## pristine Cu₂O (111) facet, surface Cu atom (bonded to O, and to Cl of the adsorbate; 0.7 Å below the adsorbate-free surface's top heavy atom; Cu-O 1.88 Å, Cu-adsorbate Cl 2.23 Å) beside reacted Si(nPr)Cl3 (split into C3H7Cl2Si (on Cu and O) and Cl (on Cu)), coverage 0.81 per nm²
r2SCAN ΔSCF on r2SCAN+rVV10 geometries results
remark: its lab check passed, but had no case like this; another termination may be more stable; the surface is metastable, as it has a lower form; includes a rearrangement of the slab; its calibration, in a metal, may not carry over; other products may be lower; less sure for a transition metal in a compound
core-level Cu 2p3/2 binding energy (from the vacuum level of the adsorbate-free surface, calibrated to one measured line): 937.80 eV

## Cu(111) (clean surface), surface Cu atom (bonded to H and 9 Cu; level with the adsorbate-free surface's top heavy atom; one of 2 alike) beside the adsorbed product of the step N2H4 → NHNH2* + H* (N2H4 dissociates at a bond to H), coverage 1.14 per nm²
RPBE ΔSCF on r2SCAN+rVV10 geometries results
remark: the product may have lower forms
core-level Cu 2p3/2 binding energy (from the Fermi level, calibrated to one measured line): 932.76 eV
core-level Cu 2p3/2 binding-energy shift (relative to the substrate's own line): -0.05 eV